{"compound": "CaCo2SiGe", "space_group": "I4mm", "system": "neutral N interstitial, 25-atom cell", "method": "rev-vdW-DF2", "density of states within about 0.4 eV of the Fermi energy [states/eV per atom]": 0.538}
{"compound": "IrRhCo2", "space_group": "No. 119", "system": "neutral vacant cobalt site (site 2 of 2), simulation box of 36 atoms", "method": "DFT-r2SCAN", "density of states within about 0.4 eV of the Fermi energy [states/eV per atom]": 1.131, "spin polarisation near the Fermi level [%]": -17.99, "total spin moment m_s of the cell [μB]": 40.27, "maximum site-projected spin moment [μB]": 2.095}
{"compound": "CaRhAl11", "space_group": "No. 2", "system": "neutral vacant aluminum site (next to 8 Al and 2 Rh), simulation box of 26 atoms", "method": "DFT-r2SCAN", "density of states within about 0.4 eV of the Fermi energy [states/eV per atom]": 0.348}
{"compound": "CaZn11", "space_group": "I41/amd", "system": "Al substituting for Zn (site 3 of 3), 1 in 22", "method": "DFT-r2SCAN", "density of states within about 0.4 eV of the Fermi energy [states/eV per atom]": 0.193}
{"compound": "La2PtPd5", "space_group": "Pbam", "system": "Zn substituting for Pt, 1 in 4", "method": "BEEF-vdW", "density of states within about 0.4 eV of the Fermi energy [states/eV per atom]": 0.217}
{"compound": "Ru4Pt", "space_group": "P63/mmc", "method": "HSE12s", "density of states within about 0.4 eV of the Fermi energy [states/eV per atom]": 0.752}
{"compound": "ZnCr2Te4", "space_group": "Fd-3m", "method": "r²SCAN+rVV10", "density of states within about 0.4 eV of the Fermi energy [states/eV per atom]": 0.143, "spin polarisation near the Fermi level [%]": 76.31, "maximum site-projected spin moment [μB]": 3.258}
{"compound": "LaCoAl", "space_group": "No. 57", "system": "iridium-for-cobalt substitution, substitution level 1/8", "method": "vdW-DF-C09", "density of states within about 0.4 eV of the Fermi energy [states/eV per atom]": 0.770}
{"compound": "W3Mo5N4", "space_group": "Pmm2", "system": "neutral W vacancy (site 1 of 3), 24-atom cell", "method": "r²SCAN-L", "density of states within about 0.4 eV of the Fermi energy [states/eV per atom]": 0.562}
{"compound": "Y3Sc3IrTe2", "space_group": "P31m", "system": "neutral Ir interstitial, 27-atom cell", "method": "DFT-PBEsol", "density of states within about 0.4 eV of the Fermi energy [states/eV per atom]": 0.839}
{"compound": "Mn5Ni", "space_group": "P-62m", "system": "Al substituting for Ni, 25% Al", "method": "r²SCAN+rVV10", "density of states within about 0.4 eV of the Fermi energy [states/eV per atom]": 1.143}
{"compound": "BaPt4B4", "space_group": "No. 87", "system": "aluminum-for-boron substitution, substitution level 1/12", "method": "r²SCAN+SOC", "density of states within about 0.4 eV of the Fermi energy [states/eV per atom]": 0.249}
{"compound": "ZrNbAl4", "space_group": "No. 216", "system": "neutral vacant niobium site, simulation box of 24 atoms", "method": "DFT-PBEsol", "density of states within about 0.4 eV of the Fermi energy [states/eV per atom]": 0.529}
{"compound": "YGa3Al2", "space_group": "P-3m1", "system": "neutral Y vacancy, 36-atom cell", "method": "DFT (LDA)", "remark": "doubtful", "density of states within about 0.4 eV of the Fermi energy [states/eV per atom]": 0.395}
{"compound": "Mg14AlSn", "space_group": "No. 38", "system": "neutral antisite aluminum on the magnesium sublattice (site 2 of 7), simulation box of 32 atoms", "method": "DFT-PBEsol", "remark": "doubtful", "density of states within about 0.4 eV of the Fermi energy [states/eV per atom]": 0.406}
{"compound": "Sn2Si7C", "space_group": "No. 160", "system": "neutral vacant tin site (next to 3 C and 1 Si), simulation box of 40 atoms", "method": "mBEEF", "density of states within about 0.4 eV of the Fermi energy [states/eV per atom]": 0.162}